Computed values

| formula | space group | functional | result |
|---|---|---|---|
| Mg$_2$Ag$_2$Au$_5$ | P$\bar{1}$ | DFT (r2SCAN) | computed band gap with SOC 0.00 eV |
| BaCuSn$_2$ | Cmcm | DFT (r2SCAN) | average interband contribution to Im(ε) in the 800–2500 nm range 18 |